Computed values

With r2SCAN meta-GGA, we obtain for Zn2SnO4 (P4122) doped with 1.5×10^21 cm^-3 Al on Zn sites (6.25% substitution) (periodic array of neutral dopants, site beside 6 O, at the undoped r2SCAN lattice, a competing form, moved to the site beside 4 O, site symmetry 2) (remark: not checked against measurements) a ΔE vs. the preferred site-symmetry-2 configuration of 0.45 eV, a mean bond distance between the aluminum atom and its first neighbours of 1.814 angstrom, a shortest nearest-neighbour bond length at the aluminum atom of 1.801 angstrom, a longest Al nearest-neighbor bond length of 1.827 angstrom and a displacement Δr of Al relative to the host lattice site of 0.02 angstrom.